ZrPdSb [Pnma], (013) surface / DFT-PBEsol / work function: 4.0 eV
Al3Sc7(101) surface [Immm] / DFT (r2SCAN) / work function: 3.4 eV
Br3La4Rh2(0001) surface [R-3m] / r²SCAN+D4 / work function: 4.9 eV
Ni2Si(30-32) surface [P-62m], non-spin-polarized / DFT (r2SCAN) / work function: 4.8 eV; vs measured: Ni2Si (Pnma): work function 4.94 eV
Co3Pt8(31-2) surface [C2/m] / DFT (r2SCAN) / work function: 5.3 eV
Ta4FeGa [P4/mcc], (101) surface / DFT (r2SCAN) / work function: 4.2 eV
Y2N [R-3m], (10-14) surface / DFT (r2SCAN) / work function: 2.8 eV
Mg3NiRh2(151) surface [Cmmm], non-spin-polarized / DFT-PBEsol / work function: 3.9 eV